Calculated properties

PBE+D3(BJ) predicts that hexagonal In1 Te1 (P6_3/mmc, hexagonal) has a mass density of 5.680 g/cc, a nearest-neighbor distance averaged over all atoms of 2.825 Å, an a-axis lattice constant of 4.314 Å, a lattice parameter c of 17.59 Å and a mean distance between the tellurium site and the 3 closest atoms of 2.860 Å. As measured, In1 Te1 (I4/mcm) has a density of 6.29 g/cm³ (298 K).
GGA-PBE predicts that rhombohedral Na1 Nb1 O2 (R-3m, rhombohedral) has a mass density of 5.498 g/cc, a nearest-neighbor distance averaged over all atoms of 2.216 Å, an a-axis lattice constant of 2.956 Å, a lattice parameter c of 17.71 Å and a minimum distance from Nb to any other atom of 2.174 Å.
GGA-PBEsol predicts that orthorhombic Co1 Ni1 Pt1 W1 (Pmmm, orthorhombic) has a mass density of 16.29 g/cc, a nearest-neighbor distance averaged over all atoms of 2.562 Å, an a-axis lattice constant of 3.526 Å, a unit-cell edge length b of 3.717 Å, a lattice parameter c of 3.862 Å and a mean distance between the tungsten site and the 12 closest atoms of 2.619 Å.
GGA-PBEsol gives SnSi3 (P-4m2) a mass density of 3.627 g/cc, a nearest-neighbor distance averaged over all atoms of 2.432 Å, an a-axis lattice constant of 4.024 Å, a lattice parameter c of 5.738 Å and a mean distance between the tin site and the 4 closest atoms of 2.556 Å.
GGA-PBE predicts that trigonal Ir1 Ni3 Si2 (P-3m1, trigonal) has a mass density of 10.06 g/cc, a nearest-neighbor distance averaged over all atoms of 2.381 Å, an a-axis lattice constant of 3.947 Å, a lattice parameter c of 5.192 Å and a mean distance between the iridium site and the 14 closest atoms of 2.648 Å.
PBE+D3(BJ) predicts that Mo3WS6Se2 (P3m1) has a mass density of 6.366 g/cc, a nearest-neighbor distance averaged over all atoms of 2.423 Å, an a-axis lattice constant of 3.180 Å, a lattice parameter c of 24.49 Å and a mean distance between the tungsten site and the 6 closest atoms of 2.413 Å.
rev-vdW-DF2 predicts that Sc4Se3Te3 (C2/m) has a mass density of 4.901 g/cc, a nearest-neighbor distance averaged over all atoms of 2.727 Å, an a-axis lattice constant of 19.92 Å, a unit-cell edge length b of 3.974 Å, a lattice parameter c of 6.867 Å and an interaxial angle β in the conventional cell of 94.70 deg.
GGA-PBE predicts that calcite-type MgCO3 has a mass density of 2.912 g/cc, a nearest-neighbor distance averaged over all atoms of 1.463 Å, an a-axis lattice constant of 4.685 Å, a lattice parameter c of 15.18 Å and a mean distance between the carbon site and the 6 closest atoms of 2.142 Å. As measured, MgCO3 (R-3c) has a density of 3.04 g/cm³ (298 K) and a = 4.633, c = 15.016 Å (magnesite).
GGA-PBEsol predicts that monoclinic Al1 Ga1 S3 (Cm, monoclinic) has a mass density of 3.405 g/cc, a nearest-neighbor distance averaged over all atoms of 2.292 Å, an a-axis lattice constant of 15.36 Å, a unit-cell edge length b of 3.605 Å, a lattice parameter c of 6.963 Å and an interaxial angle β in the conventional cell of 102.7 deg.
GGA-PBEsol predicts that Ce (Cmcm) has a mass density of 9.695 g/cc, a nearest-neighbor distance averaged over all atoms of 2.844 Å, an a-axis lattice constant of 3.051 Å, a unit-cell edge length b of 6.092 Å, a lattice parameter c of 5.165 Å and a minimum distance from Ce to any other atom of 2.844 Å. When Ce (Fm-3m) is measured, the density is 6.77 g/cm³ (298 K).
GGA-PBEsol gives orthorhombic O6 Pb2 Sc1 Ta1 (Amm2, orthorhombic) a mass density of 8.989 g/cc, a nearest-neighbor distance averaged over all atoms of 2.040 Å, an a-axis lattice constant of 8.086 Å, a unit-cell edge length b of 5.762 Å, a lattice parameter c of 5.839 Å and a mean distance between the tantalum site and the 4 closest atoms of 1.926 Å.
GGA-PBEsol predicts that monoclinic ordered Ga0.125Sc0.75In0.125N (C2/m, monoclinic) has a mass density of 5.248 g/cc, a nearest-neighbor distance averaged over all atoms of 2.187 Å, an a-axis lattice constant of 10.02 Å, a unit-cell edge length b of 4.479 Å, a lattice parameter c of 8.922 Å and an interaxial angle β in the conventional cell of 116.4 deg.
GGA-PBEsol gives Nb2MoVSe8 (Pm) (remark: doubtful) a mass density of 6.739 g/cc, a nearest-neighbor distance averaged over all atoms of 2.492 Å, an a-axis lattice constant of 5.588 Å, a unit-cell edge length b of 3.325 Å, a lattice parameter c of 12.79 Å and an interaxial angle β in the conventional cell of 90.27 deg.
GGA-PBE gives ZrTaN2 (P-6m2) a mass density of 9.355 g/cc, a nearest-neighbor distance averaged over all atoms of 2.146 Å, an a-axis lattice constant of 3.717 Å, a lattice parameter c of 4.453 Å and a mean distance between the tantalum site and the 5 closest atoms of 2.178 Å.
GGA-PBE gives rhombohedral Ag1 Cu1 Li4 P2 (R3m, rhombohedral) a mass density of 4.077 g/cc, a nearest-neighbor distance averaged over all atoms of 2.524 Å, an a-axis lattice constant of 4.218 Å, a lattice parameter c of 20.70 Å and a mean distance between the phosphorus site and the 14 closest atoms of 2.758 Å.
GGA-PBE gives LaScAl2O6 (P4/mmm) a mass density of 5.339 g/cc, a nearest-neighbor distance averaged over all atoms of 2.001 Å, an a-axis lattice constant of 3.732 Å, a lattice parameter c of 7.454 Å and a mean distance between the scandium site and the 12 closest atoms of 2.599 Å.
rev-vdW-DF2 gives orthorhombic As1 B1 (Fmm2, orthorhombic) a mass density of 3.736 g/cc, a nearest-neighbor distance averaged over all atoms of 1.957 Å, an a-axis lattice constant of 3.396 Å, a lattice parameter c of 5.865 Å and a mean distance between the arsenic site and the 3 closest atoms of 1.958 Å. Experimentally, As1 B1 (zincblende, F-43m) has a density of 5.22 g/cm³ (300 K).
GGA-PBE predicts that CdSnSbBi (R3m) has a mass density of 7.568 g/cc, a nearest-neighbor distance averaged over all atoms of 3.070 Å, an a-axis lattice constant of 4.446 Å, a lattice parameter c of 21.60 Å and a mean distance between the cadmium site and the 7 closest atoms of 3.119 Å.
GGA-PBEsol predicts that orthorhombic Al1 As3 Bi1 In3 (Amm2, orthorhombic) has a mass density of 5.768 g/cc, a nearest-neighbor distance averaged over all atoms of 2.620 Å, an a-axis lattice constant of 4.328 Å, a unit-cell edge length b of 8.692 Å, a lattice parameter c of 12.32 Å and a mean distance between the aluminum site and the 4 closest atoms of 2.567 Å.
GGA-PBE predicts that rhombohedral Hf2 Ni1 Pt1 Sn2 (R3m, rhombohedral) has a mass density of 11.43 g/cc, a nearest-neighbor distance averaged over all atoms of 2.673 Å, an a-axis lattice constant of 4.434 Å, a lattice parameter c of 21.72 Å and a mean distance between the Hf site and its first-shell neighbors of 2.875 Å.
GGA-PBE predicts that orthorhombic Pd1 Ru1 Si2 (Pmn2_1, orthorhombic) has a mass density of 7.719 g/cc, a nearest-neighbor distance averaged over all atoms of 2.424 Å, an a-axis lattice constant of 3.122 Å, a unit-cell edge length b of 5.619 Å, a lattice parameter c of 6.466 Å and a mean distance between the ruthenium site and the 10 closest atoms of 2.670 Å.
GGA-PBE gives cubic Bi1 O6 Pb2 Ta1 (Fm-3m, cubic) a mass density of 9.415 g/cc, a nearest-neighbor distance averaged over all atoms of 2.234 Å, an a-axis lattice constant of 8.596 Å and a mean distance between the bismuth site and the 6 closest atoms of 2.305 Å.
PBE+D3(BJ) gives tetragonal As1 Ca3 O7 P1 (I4mm, tetragonal) a mass density of 3.913 g/cc, a nearest-neighbor distance averaged over all atoms of 1.980 Å, an a-axis lattice constant of 3.861 Å, a lattice parameter c of 19.25 Å and a mean distance between the phosphorus site and the 6 closest atoms of 1.841 Å.
GGA-PBEsol gives rutile SnO2 (P4_2/mnm, tetragonal) a mass density of 6.814 g/cc, a nearest-neighbor distance averaged over all atoms of 2.069 Å, an a-axis lattice constant of 4.776 Å, a lattice parameter c of 3.221 Å and a mean distance between the tin site and the 6 closest atoms of 2.073 Å. When it is measured, the density is 6.95 g/cm³ (cassiterite, single crystal) and a = 4.738, c = 3.188 Å (rutile, 299 K, X-ray diffraction).